Computed values

When Cs₂MgIBr₃ (space group Immm, No. 71) is calculated with GGA-PBEsol, the electron effective mass is 0.37 electron masses. When Ca₃MgTe₄ (calcium magnesium telluride) (space group P-43m, No. 215) is calculated with GGA-PBEsol, the electron effective mass is 0.30 electron masses. We ran r²SCAN+D3(BJ) on K2CdSiSe4 (space group I-4) and found that its electron effective mass is 0.29 electron masses. When Cs₂KAlH₆ (cesium potassium aluminum hydride) (space group Fm-3m, No. 225) is calculated with MS2, the electron effective mass is 0.40 electron masses. When Pb3ZnSTe3 (space group Amm2) is calculated with GGA-PBEsol, the electron effective mass is 0.18 electron masses. When ZnCdC₂N₄ (space group R-3m, No. 166) ((1+1) SL) is calculated with GGA-PBEsol, the electron effective mass is 0.69 electron masses. We ran r²SCAN on K2NaLiSSe (space group Pmm2) and found that its electron effective mass is 0.31 electron masses. When CsGaAsH (space group P3m1, No. 156) is calculated with r²SCAN, the electron effective mass is 0.10 electron masses. We ran TPSS on RbBeP (rubidium beryllium phosphide) (space group P6₃/mmc, No. 194) and found that its electron effective mass is 0.35 electron masses. We ran PBEsol+U on Co₂SbAsTe₂ (space group P2₁, No. 4) (remark: doubtful: the gap is so narrow that the bands may be inverted) and found that its electron effective mass is 2.05 electron masses. When NaSrP (sodium strontium phosphide) (space group F-43m, No. 216) is calculated with PBEsol+D3, the electron effective mass is 0.21 electron masses. We ran optB88-vdW on Na₂HfZr₃N₆ (sodium hafnium zirconium nitride) (space group Cm, No. 8) (remark: doubtful) and found that its electron effective mass is 0.76 electron masses.